Crystal, Method, Remark, Valence offset (film less substrate) [eV], Conduction offset (film less substrate) [eV]
cubic NaCl (100)/rhombohedral NaLuS2 (10-14), r2SCAN+rVV10 with HSE06 band edges, -, -2.74, 0.703
Pnma LaYO3(100) on P4/nmm ThOTe(001), r2SCAN+rVV10 with HSE06 band edges, -, -1.25, 4.56
cubic ZnS (110)/rhombohedral CuRhO2 (10-14), r2SCAN+rVV10 with HSE06 band edges, -, -0.606, 0.506
"tetragonal BaTe3 (101)/rhombohedral RbPrSe2 (0001), lattice match 3", r2SCAN+rVV10 with HSE06 band edges, 4f levels left out, -0.236, -1.37
"P63mc GaN(0001)A on Fm-3m Ar(111), fit 2", r2SCAN+rVV10 with HSE06 band edges, -, 3.99, -3.22
defect chalcopyrite ZnAl2Te4 (100)/hexagonal WSe2 (0001), r2SCAN+rVV10 with HSE06 band edges, -, -1.03, -0.250
orthorhombic Pb3O4 (110)/rhombohedral Ba2NF (0001), r2SCAN+rVV10 with HSE06 band edges, -, -1.11, -1.21
tetragonal AgAlS2 (101)/cubic CaTe (100), r2SCAN+rVV10 with HSE06 band edges, -, -0.889, 0.279
sulvanite-type Cu3VSe4 (100)/monoclinic Al2O3 (100), r2SCAN+rVV10 with HSE06 band edges, -, 3.14, -1.80
rhombohedral InBO3 (10-11)/trirutile MgTa2O6 (101), r2SCAN+rVV10 with HSE06 band edges, -, -0.447, -0.131
Fm-3m LiCl(100) on Pnma SrSnO3(010), r2SCAN+rVV10 with HSE06 band edges, -, -0.420, 3.90
F-43m AlAs(110) on Fm-3m CaSe(100), r2SCAN+rVV10 with HSE06 band edges, -, 0.317, -0.549
monoclinic HfSe3 (001)/cubic MgS (100), r2SCAN+rVV10 with HSE06 band edges, -, -0.0662, -3.07
zinc-blende ZnTe (110)/TiO2 (110) (P4_2/mnm), r2SCAN+rVV10 with HSE06 band edges, -, 2.89, 1.55
tetragonal ZnGeP2 (110)/cubic Si (110), r2SCAN+rVV10 with HSE06 band edges, -, -0.256, 0.495
"monoclinic PbTi3O7 (101)/rhombohedral CdCl2 (0001), lattice match 2", r2SCAN+rVV10 with HSE06 band edges, -, 1.37, -0.204
Fd-3m Lu2Sn2O7(110) on Pm-3m KTaO3(110), r2SCAN+rVV10 with HSE06 band edges, -, -0.591, 0.431
"orthorhombic Ca2Si (100)/cubic BaF2 (111), lattice match 2", r2SCAN+rVV10 with HSE06 band edges, -, 7.39, -0.767
cubic BaSnO3 (100)/cubic CdSe (110), r2SCAN+rVV10 with HSE06 band edges, -, -1.97, -0.777
tetragonal InGaSb2 (001) [zincblende (100)]/orthorhombic YCuS2 (100), r2SCAN+rVV10 with HSE06 band edges, -, 1.83, -0.710
"Fm-3m SnTe(100) on F-43m SiC(100), fit 2", r2SCAN+rVV10 with HSE06 band edges, -, 1.90, -0.0704
tetragonal Rb2HgO2 (110)/monoclinic LaNbO4 (010), r2SCAN+rVV10 with HSE06 band edges, -, 0.676, -1.19
cubic K2O (110)/tetragonal CuGaS2 (110), r2SCAN+rVV10 with HSE06 band edges, -, -0.381, 0.650
monoclinic As2Te3 (001)/rhombohedral La2GeI2 (0001), r2SCAN+rVV10 with HSE06 band edges, -, 0.268, 0.297